Task: estimate the r2SCAN on HSE06 geometries result for Cd on Ga's site next to Cd on Ga's site in wurtzite GaN in P63mc (charge -1, spin 1/2, about Cs symmetry, nucleus: N with 3 Ga at 1.90 to 1.92 Å and 1 Cd at 2.17 Å, 3.32 Å from the atom with the most spin) (remark: the sign means little, as η is near 1).
Answer: ¹⁴N nuclear quadrupole coupling constant 0.30 MHz